Simulation summary

tetragonal PSc5Se4(100) surface in #87 (slab thickness = 4.3 Å) was studied in r²SCAN, where its surface energy equals 0.92 J/m².
tetragonal AlTi5Zn4(110) surface in #123 (slab thickness = 7.9 Å) was studied in r²SCAN (remark: doubtful), where its surface energy equals 1.76 J/m².
A (100)-oriented film of Au4BiPd4 (ca. 9 Å thick, in the ordered crystal's own setting, outermost Au sites occupied by Li) was studied in PBEsol, where its density of states within about 0.2 eV of the Fermi level equals 0.487 states/eV per atom.
Zr2Co12GaSi6 in P1 (middle pair) was studied in HSE06, where its calculated gap between filled and empty levels equals 0.000 eV.